Formula	Space group	Case	Method	Remark	Result
Nb2Ba3S7	I4/mmm	Sb incorporated on the Nb sublattice, substitution level 1/4	HSE06 hybrid DFT	-	average DOS within approximately ±0.4 eV of the Fermi level 0.261 states/eV per atom
Cu4PtTi	F-43m	Sc incorporated on the Ti sublattice, substitution level 1/4	r2SCAN meta-GGA	-	average DOS within approximately ±0.4 eV of the Fermi level 0.480 states/eV per atom
MnCa2I6	P-31m	-	DFT-LDA	-	calculated bandgap energy 1.7 eV
V3B2	P4/mbm	La substituting for V (12-fold site), 1 in 18	HSE06 hybrid DFT	-	average DOS within approximately ±0.4 eV of the Fermi level 0.272 states/eV per atom
Cu4W3NbTi4	I4mm	-	r2SCAN meta-GGA	-	average DOS within approximately ±0.4 eV of the Fermi level 0.632 states/eV per atom; modulus of rigidity (Hill average) 68.19 GPa; E_VRH 181.8 GPa; energy of mixing ΔE_mix (reference states: TiWCu and TiNbCu, both in space group P4/nmm) 3.501 meV/atom; Hill-averaged Poisson ratio 0.333; longitudinal sound velocity v_l (polycrystalline) 5.166 km/s
GaAl2Zn3Hf	C2/m	-	DFT (PBEsol)	-	bulk modulus K 89 GPa
AgHg2I5	P1	neutral I interstitial, 32-atom cell, from the pure elements	DFT (PBEsol)	-	formation enthalpy 0.2 eV
AuRhZr(100)	I4mm	thickness t = 8.5 Å	WC	doubtful: it includes the strain energy of another functional's geometry	surface formation energy 2.3 J m⁻²
ordered Cd0.5Zn0.5S(010)	Pmc2_1	thickness t = 13.8 Å	PET-OMat-S (machine-learned potential)	-	surface formation energy 0.4 J m⁻²
BiScBa2O6	R-3	-	DFT (PBEsol)	-	formation enthalpy -2.6 eV atom⁻¹
AuScBaSe3(010)	P2_1/m	thickness t = 6.1 Å	HISS	-	conduction band minimum below the vacuum level 3.0 eV
SrPdZnGa2	I-4m2	-	r2SCAN meta-GGA	-	formation enthalpy -0.6 eV atom⁻¹
La8SbP3Te4	R-3m	neutral antisite Sb on the Te sublattice (site 2 of 2), simulation box of 32 atoms	DFT (PBEsol)	-	average DOS within approximately ±0.4 eV of the Fermi level 0.407 states/eV per atom
Hf2Mo3Si4	P21/c	(010) surface, 10.0 Å film	DFT (PBEsol)	-	average DOS within approximately ±0.2 eV of the Fermi level 0.549 states/eV per atom
Au2CaSr2	P4/mbm	Ta incorporated on the Ca sublattice, substitution level 1/6	SevenNet-0 (machine-learned potential)	-	substitutional energy 2.7 eV
RhTeBr	P3m1	2D slab, 1-layer-thick film	r2SCAN meta-GGA	doubtful: it includes the strain energy of another functional's geometry	formation enthalpy -0.6 eV atom⁻¹